First-principles data

Within DFT-PBEsol, hexagonal Mo1 N2 Zr1 (P-6m2) is found to have a volume of 10.7 Å³/atom.
Within SevenNet-l3i5 (machine-learned potential), Pb3ZrTi2O9 (P4mm) (+1.5% biaxial strain in the (001) plane) is found to have a volume of 14.2 Å³/atom.
Within PET-OMAD-S (machine-learned potential), zinc-blende GaBi (F-43m) (at 1 GPa) is found to have a volume of 31.0 Å³/atom.
tetragonal ordered Ca0.5Sr0.5TiO3 (P4mm) (-1.5% isotropic strain within the (001) plane) was studied in rigid-ion Morse (force field) (remark: doubtful), where its volume equals 11.6 Å³/atom.